Calculated properties

We ran MS-B86bl on NpSi (space group P2_1/m) and found that its electronic DOS in a window of about ±0.4 eV centered on the Fermi energy is 2.155 states/eV per atom and its max. atomic spin moment ms is 3.440 μB.
We ran r2SCAN on Sr2PtAuZn12 (space group I4/mmm) and found that its electronic DOS in a window of about ±0.4 eV centered on the Fermi energy is 0.423 states/eV per atom, its Hill shear modulus is 10.66 GPa, its isotropic Young's modulus in the Voigt–Reuss–Hill (VRH) scheme is 30.37 GPa, its elastic stiffness coefficient c11 is 76.11 GPa, its elastic stiffness coefficient c12 is 60.89 GPa and its elastic stiffness coefficient c13 is 60.93 GPa.
We ran LDA on Sn4S2OSe3Te2 (space group Pm) ((001) biaxial strain, ε = +2.4%) and found that its electronic DOS in a window of about ±0.4 eV centered on the Fermi energy is 0.237 states/eV per atom.
When Mg2PdO3 (space group Immm) is calculated with PBEsol (remark: doubtful: a missing or small moment may come from starting with too little spin, or none), the electronic DOS in a window of about ±0.4 eV centered on the Fermi energy is 0.487 states/eV per atom.
When Ta3Nb4Fe (space group P4/mmm) (ferromagnetic (110) planes stacked antiferromagnetically) is calculated with r2SCAN, the electronic DOS in a window of about ±0.4 eV centered on the Fermi energy is 1.102 states/eV per atom and the max. atomic spin moment ms is 1.736 μB.
We ran AM05 on Pt7Ni (space group Fm-3m) (nonmagnetic calculation) and found that its electronic DOS in a window of about ±0.4 eV centered on the Fermi energy is 1.645 states/eV per atom and its total energy relative to the FM-initialised calculation is 62.33 meV per Ni atom.
When ZrTiVN4 (space group Cmc21) is calculated with TM, the electronic DOS in a window of about ±0.4 eV centered on the Fermi energy is 0.307 states/eV per atom.
When PuIn3 (space group P4/mmm) is calculated with PBEsol (remark: not the ground state), the electronic DOS in a window of about ±0.4 eV centered on the Fermi energy is 2.017 states/eV per atom and the max. atomic spin moment ms is 5.129 μB.
When Nb2PtAl3 (space group P6_3/mmc) is calculated with r2SCAN, the electronic DOS in a window of about ±0.4 eV centered on the Fermi energy is 0.391 states/eV per atom.
We ran r²SCAN-L on NbRu4Al3 (space group Cmmm) and found that its electronic DOS in a window of about ±0.4 eV centered on the Fermi energy is 0.486 states/eV per atom.
When Ti7Fe4Co2 (space group C2/m) is calculated with BEEF-vdW, the electronic DOS in a window of about ±0.4 eV centered on the Fermi energy is 1.215 states/eV per atom, the spin polarization around the Fermi energy is -14.30 % and the max. atomic spin moment ms is 1.194 μB.
When Au6Pt5 (space group Immm) is calculated with AM05, the electronic DOS in a window of about ±0.4 eV centered on the Fermi energy is 0.799 states/eV per atom.